Crystal & Symmetry & Case & Method & Remark & Vacancy trapping energy of interstitial argon neglecting zero-point energy (positive when trapping is favorable) [eV] & Zero-point-corrected vacancy binding energy E_bind of interstitial Ar (ZPE from r2SCAN, positive when binding is favorable) [eV] \\
\hline
CoSi2 & Fm-3m & Ar trapped at a vacancy of Co, Ar next to 8 Si & PBEsol on rescaled r2SCAN geometries & not checked against measurements & 1.43 & 1.43 \\
tantalum carbide & Fm-3m & Ar trapped at a vacancy of Ta, Ar adjacent to 6 C and 12 Ta & r2SCAN+rVV10 on rescaled r2SCAN geometries & not checked against measurements; the small cell strains the interstitial, raising its energy & 6.23 & 6.22 \\